First-principles data

Compound; System; Theory; Remark; Shortest H-Al contact [angstrom]; Segregation-induced normal expansion of the grain boundary, relative to the undecorated boundary [angstrom]
hydrogen-containing Σ = 3 (111)[11̄0] symmetrical tilt (coherent twin) boundary in face-centred cubic Al; interstitial, 2.89 solute atoms per nm²; r²SCAN; the solute's site lies off the boundary plane; 1.82; 0.01